First-principles data

formula	symmetry	system	functional	remark	result
gas-phase ion-pair formation e⁻ + GaHEt2 → GaEt2⁺ + H⁻ + e⁻	-	-	CCSD(T)//ωB97X-D3(BJ)	not checked against measurements	thermochemical onset at 0 K 8.53 eV
Al(CH₃)F₂(ads) on Al₃Ti(110) with Al termination	-	-	RPBE//rev-vdW-DF2	the same calculation in rev-vdW-DF2 missed its lab check	adsorption energy (negative values indicate binding) -1.20 eV; reaction energy to form it from solid aluminum and gaseous CH₄, HF and H₂ -3.08 eV
non-crystalline In-Zn oxide of metal composition In:Zn = 5:1	-	Zn atom (bonded to 5 O; 3.78 Å from the defect) at interstitial H (charge +1; as a hydroxyl; nearest metals In at 2.4 Å, Zn at 2.5 Å, In at 2.6 Å, Zn at 2.9 Å and In at 3.2 Å)	HSE06 on r2SCAN geometries	such values missed their lab check; a learned potential made the glass	⁶⁷Zn quadrupole coupling constant (C_Q) -18.3 MHz
aqueous cleavage of the Si-N bond of Si(NHSiH3)3-NH2 (a cluster model of silicon nitride) by water (helped by acetic acid)	-	extra explicit waters: 3, etchant: 1 M, mechanism: associative	r2SCAN-D4/SMD//B3LYP-D4	this method missed its lab check; the change with temperature is unreliable; ωB97M-V's Si-N barriers are far below those from measured etch rates	log10 of the Eyring rate constant per bond (s⁻¹) at 80 °C and 1 M etchant 6.0
a-InGaZnO₄ (cooling rate 3 K/ps)	-	Zn atom (bonded to 4 O; 1.87 Å from the defect) at an O vacancy (charge 0; the missing O was bonded to 1 Ga and 2 Zn; nearest metals Ga at 1.4 Å, Zn at 1.8 Å, Zn at 1.9 Å, Ga at 2.9 Å and Ga at 3.0 Å)	r²SCAN	such values missed their lab check; a learned potential made the glass	⁶⁷Zn quadrupole coupling constant (C_Q) -12.2 MHz; quadrupolar asymmetry 0.51
Ir2Si-terminated MnP-type IrSi(101) / 7 atomic planes of N-terminated rock-salt TiN(111) / Ir2Si-terminated MnP-type IrSi(101) junction	-	stack listed bottom to top, 4:14:4 surface unit cells, maximum strain 1.5%, twist between close-packed rows of successive crystals 9° then 9°, leads aligned	r²SCAN	an idealized interface	interface distance d_int between TiN and the top IrSi 1.93 Å; minimum N–Si separation across the TiN/upper IrSi interface 1.75 Å; minimum N–Ir separation across the TiN/upper IrSi interface 1.98 Å; minimum Ti–Si separation across the TiN/upper IrSi interface 2.98 Å; minimum Ti–Ir separation across the TiN/upper IrSi interface 2.91 Å
amorphous Al₂O₃ with 7.2 OH/nm²	-	inhibitor layer of 2,2,6,6-tetramethyl-3,5-heptanedione (enol) (bound by Hthd + OH* → C11H19O2* + H2O), 0.9 molecules per nm² in a 1.11 nm² surface cell	r2SCAN+rVV10	one patch of a glass that a learned potential made; the slab has a lower form	highest occupied state of the slab referenced to the vacuum level -5.65 eV; conduction-band edge of the slab with respect to the vacuum level -1.88 eV
nitrogen interstitial impurity at the Σ75 asymmetric boundary in bcc molybdenum ((3 -4 0)/(2 -11 10), 52.2° misorientation)	-	position 47 in the MLIP stability order of 147 sites (most stable = 1), coverage of 0.67 solute atoms per nm²	PBEsol	not checked against measurements	segregation energy relative to the most stable bulk Mo site (negative = bound) -1.42 eV
(21-31) twin in hcp Ru doped with P at the boundary	-	A = 0.93 nm² per solute	RPBE	the same calculation in r2SCAN missed its lab check	minimum segregation energy over all sites, relative to a substitutional site in bulk Ru (negative if bound) -1.95 eV
α-cristobalite SiO₂(101) with 4.9 Q³ silanols/nm²	-	N atom (in C11H24N3Zr; bonded to 2 C and Zr; accepting an H bond from O; one of 2 alike) of reacted ZrCp(NMe2)3 (turned into C11H24N3Zr (with H from the slab, on O)), at a coverage of 0.61/nm²	HSE06 ΔSCF on r2SCAN+rVV10 geometries	not checked against measurements; other products may be lower	N 1s core-level shift relative to N bonded to 2 C and Zr in gas-phase ZrCp(NMe2)3 0.20 eV
gaseous SiCl3⁻	-	singlet, anion of: silicon trichloride	ωB97X-D3(BJ)	-	Hirshfeld charge on Si -0.05 e; Hirshfeld charge q(Cl) per atom -0.32 e
BaAg5	P6/mmm	-	r2SCAN + Boltzmann transport	this method missed its lab check	ρa(673 K), phonon-limited 71.4 micro-ohm cm; ρc(673 K), phonon-limited 23.9 micro-ohm cm; ρph,avg at 673 K (average over directions) 42.9 micro-ohm cm
clean Y₂O₃(111) (bixbyite, space group Ia-3)	-	surface Y atom (bonded to 6 O; 1.0 Å below the surface's top heavy atom; one of 4 alike)	PBEsol ΔSCF on r2SCAN+rVV10 geometries	its lab check passed, but had no case like this; its calibration, in a metal, may not carry over; less sure for a transition metal in a compound	Y 3d5/2 binding energy (referenced to the vacuum level, calibrated to one measured line) 160.34 eV
an O vacancy near the interface of monoclinic HfO2(001) on amorphous SiO2	-	5.9 Å into the monoclinic HfO2 from interface 2, at a site bonded to 3 Hf	HSE06	one site in one model; this method missed its lab check	CTL (+2/+1) relative to the m-HfO₂ VBM 3.78 eV; E_CBM(monoclinic HfO₂) − ε(+2/+1) 1.90 eV; E(+2/+1) − EV, with EV of amorphous SiO₂ 4.38 eV; EC − Et (+2/+1, a-SiO₂) 3.10 eV; CTL (+1/0) relative to the m-HfO₂ VBM 4.18 eV; E_CBM(monoclinic HfO₂) − ε(+1/0) 1.50 eV
substrate-free Hf₀.₅Zr₀.₅O₂ film 5 cation layers thick, cut parallel to the (111) plane of the monoclinic P21/c crystal	-	layer-by-layer Hf/Zr alternation, 1 O per surface exchanged for F (2 F per O) in a 49 Å² cell	PBEsol on r2SCAN+rVV10 geometries	not checked against measurements	surface energy γ (mean of both faces, relative to the crystal and free HF and H2O at 0 K) 0.63 J/m²; energy with respect to the bulk monoclinic (P21/c) phase and isolated HF and H₂O molecules at 0 K 193.7 meV per cation; reaction energy relative to the bare film per O replaced by 2 F, consuming HF and releasing H₂O (negative if favorable) -2.159 eV; absolute electrostatic potential energy difference between the vacuum regions on either side of the slab 0.02 eV
TiN(111), with a full layer of NH in the places of the next N	-	band of the N-H stretch of NH bonded to three Ti (12 modes per cell), cell area 0.9 nm²	rev-vdW-DF2	not checked against measurements; an idealized termination	absolute IR intensity A per cell (E-field perpendicular to the surface) 0.5 km/mol
an adlayer of CN on N-terminated ε-TaN(10-11)	-	1.12 nm² cell	rev-vdW-DF2	-	work function of the adsorbate-covered surface at 4.5 per nm² 5.73 eV; q_Bader per adsorbate (average, 4.5 nm⁻²) -0.97 e; work function of the adsorbate-covered surface at 5.4 per nm² 6.00 eV; q_Bader per adsorbate (average, 5.4 nm⁻²) -0.89 e; work function of the adsorbate-covered surface at 7.1 per nm² 6.80 eV; q_Bader per adsorbate (average, 7.1 nm⁻²) -0.61 e
80° asymmetrical (1 0 1)/(1 -1 0) grain boundary of NiSi (MnP structure)	-	-	r2SCAN + Landauer transport	this method missed its lab check on pure metals' clean boundaries; may not be converged	ASR (area-specific resistance) 2.11 fΩ m²; electron reflection coefficient R (mean), (1 0 1) side incidence 57.3 %; electron reflection coefficient R (mean), (1 -1 0) side incidence 55.5 %; Landauer conductance per unit cross-sectional area 0.2666 ×10¹⁵ S/m²
3C-SiC	-	Be_C	r2SCAN with HSE06 band edges	an unsure finite-size correction; a charge may not be stable	(+4/+3) charge transition level above the VBM 0.79 eV; (+4/+3) charge transition level below the CBM 1.44 eV; (+3/+2) charge transition level above the VBM 1.00 eV; (+3/+2) charge transition level below the CBM 1.23 eV
polar orthorhombic (Pca21) ZrO₂ with 12.5% Ge on the cation sites, the dopants filling adjacent cation planes in turn, normal to the a axis	-	tetragonal-phase-mediated homogeneous ferroelectric switching, Zr₂₈Ge₄O₆₄ supercell, zero external stress	r2SCAN+rVV10	-	average displacement of the anions with respect to the cations 0.408 Å; effective charge per anion over the polarization reversal path -1.91 e
Gd,Ti-codoped t-Hf₀.₅Zr₀.₅O₂ (P42/nmc) with 12.5% Gd and 6.25% Ti on the cation sublattice and 3.12% of O sites vacant for charge compensation	-	zero pressure, one Hf₁₃Zr₁₃Gd₄Ti₂O₆₂ SQS	LDA	not checked against measurements; the tetragonal cell is distorted, and is tetragonal only on average	shortest pseudocubic lattice parameter 5.052 Å; intermediate pseudo-cubic cell parameter 5.072 Å; length of the longest pseudocubic cell edge 5.112 Å
non-crystalline In-Zn oxide of metal composition In:Zn = 1:3	-	Zn atom (bonded to 4 O; 3.87 Å from the defect) at an O vacancy (charge +2; the missing O was bonded to 3 In and 1 Zn; nearest metals Zn at 1.7 Å, In at 2.6 Å, In at 2.7 Å, In at 2.8 Å and Zn at 3.2 Å)	r²SCAN	not checked against measurements; a learned potential made the glass; includes a lasting rearrangement of the glass; without the cell's charged background, about 0.2 eV higher per unit of positive charge; with the core hole its sign may differ	initial-state ΔBE(Zn 1s) vs. the Zn mean in the defect-free film 0.12 eV; initial-state ΔBE(Zn 1s) vs. the same atom without the defect 0.03 eV
amorphous In-Ga-Zn-O (In:Ga:Zn = 3:1:1)	-	O atom (bonded to 3 In and 1 Ga at 1.88 to 2.38 Å), quenched sample no. 4, free of defects	r²SCAN	such values missed their lab check; a learned potential made the glass	¹⁷O quadrupole coupling C_Q (eQV_zz/h) -3.35 MHz; quadrupolar asymmetry 0.70
aqueous cleavage of the Si-N bond of Si(NH2)2(OH)-NHSiH3 (a cluster model of silicon nitride) by acetic acid	-	extra explicit waters: 3, etchant: 1 M, mechanism: associative	r2SCAN-D4/SMD//B3LYP-D4	this method missed its lab check; the change with temperature is unreliable; probably overstates the barrier, as another protonated group would leave first; ωB97M-V's Si-N barriers are far below those from measured etch rates	log10 of the Eyring rate constant per bond (s⁻¹) at 80 °C and 1 M etchant 4.2